Simulation summary

CaHf(BO3)2(01-12) surface (R-3) | r2SCAN | surface energy γ 0.81 J/m^2
SiSe2 (silicon diselenide) (I-42d), (110) surface plane | r²SCAN+rVV10 | surface energy γ 0.67 J/m^2